crystal & space group & system & method & remark & local spin population from Voronoi analysis [electrons] \\
\hline
diamond cubic Si & Fd-3m & Au on Si's site next to interstitial F, charge 0, spin 1, about Cs symmetry, nucleus: Si with 4 Si at 2.36 Å, 3.72 Å from the atom with the most spin, mean of 2 alike & r2SCAN on HSE06 geometries & the ground state is unsure & 0.022 \\
4H-silicon carbide & - & N-P pair (N$_{C}$–P$_{C}$), 4H polytype, charge +1, spin 1/2, on the hexagonal site of C and the hexagonal site of C, about C1 symmetry, nucleus: Si with 4 C at 1.87 to 1.89 Å, 2.76 Å from the atom with the most spin & r2SCAN on HSE06 geometries & sensitive to the k-mesh & 0.044 \\
β-silicon nitride & - & C-P pair (C$_{N}$–P$_{Si}$), charge -1, spin 1/2, on the N site with 3 Si at a mean 1.74 Å, about Cs symmetry, nucleus: Si with 4 N at 1.71 to 1.75 Å, 2.91 Å from the atom with the most spin, mean of 2 alike & r2SCAN on HSE06 geometries & this charge is never the stable one & 0.008 \\
monoclinic HfO2 & P21/c & interstitial C, charge +3, spin 1/2, about C1 symmetry, nucleus: Hf with 7 O at 2.03 to 2.23 Å and 1 C at 2.62 Å, 2.62 Å from the atom with the most spin & DD-PBE0 on HSE06 geometries & this charge is never the stable one & 0.006 \\
quartz (silica) & P3$_{2}$21 & As-Mg pair (As$_{Si}$–Mg$_{Si}$), charge 0, spin 1/2, about C1 symmetry, nucleus: Si with 4 O at 1.61 Å, 1.61 Å from the atom with the most spin & DD-PBE0 on HSE06 geometries & HSE06, which gave the structure, may spread the hole too far & -0.001 \\